We ran LAK on r²SCAN geometries on an O atom (neighbours Ga at 1.89 Å (which has 3 O), In at 2.06 Å (4 O), In at 2.21 Å (6 O); 2.41 Å from the defect) at an O vacancy holding one H (charge 0; as H on metal; the missing O was bonded to 2 In and 1 Ga; nearest metals Ga at 1.9 Å, In at 2.3 Å, Zn at 2.7 Å, In at 2.7 Å and In at 3.6 Å) in melt-quenched amorphous InGaZnO4 (quench rate 270 K/ps) (remark: not checked against measurements; a learned potential made the glass; it may ionize in a larger cell; this form is never the stable one in HSE06) and found that its A_iso(¹⁷O) is -79.0 MHz, its smallest-magnitude ¹⁷O A-tensor principal component is -67.0 MHz, its intermediate-magnitude principal value of the ¹⁷O hyperfine tensor is -68.0 MHz and its principal ¹⁷O hyperfine coupling constant of largest magnitude is -101 MHz.